Simulation summary

When CHC(O)NC_ads on ruthenium (101̄5) is calculated with optB88-vdW//rev-vdW-DF2 (remark: the same calculation in rev-vdW-DF2 missed its lab check), the E_f (vs. CH₄(g), NH₃(g), H₂O(g), H₂(g)) is 3.88 eV. We ran r2SCAN+rVV10 on a 2-atom iridium nucleus on the clean NiAl(110) surface (most favorable lying-down configuration) and found that its minimum intra-cluster Ir-Ir bond length is 2.51 angstrom, its nearest-neighbor distance to a surface Ni atom is 2.33 angstrom, its cluster-projected net spin moment, Hirshfeld scheme is 0.6 μB and its energy to detach the cluster from the support with its shape held frozen (positive if bound) is 8.36 eV. We ran harmonic transition-state theory on optB88-vdW//rev-vdW-DF2 on the reaction of an adsorbed bromine atom with Si₃H₈* to produce surface-bound SiH₃SiH₂SiH₂ and HBr species on the Si-terminated C49-TiSi₂(021) facet (unit cell with a < c < b) (remark: the same calculation in rev-vdW-DF2 missed its lab check on barriers; an adsorbate has partly split) and found that its log10 of the site-normalized forward rate constant in s⁻¹ at unit coverages, 200 °C is 1.7, its log10 of the site-normalized forward rate constant in s⁻¹ at unit coverages, 300 °C is 3.9 and its log10 of the site-normalized forward rate constant in s⁻¹ at unit coverages, 400 °C is 5.4. We ran rev-vdW-DF2 on SiF3 adsorbed on Ni/Si-terminated NiSi(010) (axes b < a < c) and found that its Bader charge on the adsorbate (net) is -0.35 e, its work-function difference between the surface with and without the adsorbate, one adsorbate per 1.16 nm² is 0.44 eV and its largest harmonic frequency of the adsorbed species is 891 cm⁻¹.